Formula	Symmetry	Case	Functional	Remark	ΔE$_{sub}$ [eV]
Pb5 Se2 Sn2 Te5	#8	substitutional Al on the Sn site (Al$_\text{Sn}$) (next to 3 Se and 3 Te), 1 in 6	hybrid DFT (HSE06)	doubtful: it includes the strain energy of another functional's geometry	0.40
Al3 Ba2 Ge4 Mg1	#21	substitutional Pb on the Al site (Pb$_\text{Al}$) (5-fold site), 1 in 9	PET-OMAD-S (machine-learned potential)	-	0.82
tetragonal LaVO4	I41/amd	Ta substituting for La, 1 in 6	TM	doubtful: it includes the strain energy of another functional's geometry	5.47
ordered YCu$_2$Ga$_{0.5}$Al$_{1.5}$	#21	substitutional Zn on the Al site (Zn$_\text{Al}$) (4-fold site), 1 in 9	MACE-MPA-0 (machine-learned potential)	-	0.47
Au2 Ca3 Sb4 Zn2	#164	substitutional Lu on the Ca site (Lu$_\text{Ca}$) (12-fold site), 1 in 9	DFT (r2SCAN)	-	1.17
ordered Hg$_{0.5}$Zn$_{0.5}$Se	#122	substitutional In on the Zn site (In$_\text{Zn}$), 1 in 8	hybrid DFT (HSE06)	doubtful: it includes the strain energy of another functional's geometry	1.14
2H-NbS$_2$	#194	substitutional Ge on the Nb site (Ge$_\text{Nb}$), 1 in 8	rev-vdW-DF2	doubtful: it includes the strain energy of another functional's geometry	4.46
Cd1 Hg1 S3 Zn1	#1	substitutional Ga on the Zn site (Ga$_\text{Zn}$), 1 in 4	rev-vdW-DF2	-	0.70
A15 Mo$_3$Ir	-	substitutional Ga on the Mo site (Ga$_\text{Mo}$), 1 in 24	optPBE-vdW	-	0.02
Ca3 O8 V2	#12	substitutional Sn on the Ca site (Sn$_\text{Ca}$) (site 2 of 2), 1 in 12	r2SCAN+rVV10	-	5.06
ordered Cd$_{0.6}$Hg$_{0.4}$Se	#8	substitutional Te on the Se site (Te$_\text{Se}$) (site 3 of 5), 1 in 15	DFT (r2SCAN)	-	0.39
Fe4 Ga1 Sc1	#216	substitutional Co on the Fe site (Co$_\text{Fe}$), 1 in 16	SevenNet-0 (machine-learned potential)	-	-0.09